Simulation summary

CuIn31P31At (Cm) / HSE06 hybrid DFT / theoretical bandgap 1.14 eV
Co2GeSe (Pmc21), (110) surface / r2SCAN meta-GGA (remark: on (110), next to Co and Ge) / energy of dissociatively adsorbed H2 with adjacent fragments, using the r²SCAN functional -0.08 eV
CeZr2N4(201) (Pnma) / r2SCAN meta-GGA / surface energy per unit area 1.50 J/m²
NaCaPt6Cu2B2 (P6/mmm) / r2SCAN meta-GGA / theoretical bandgap 0.00 eV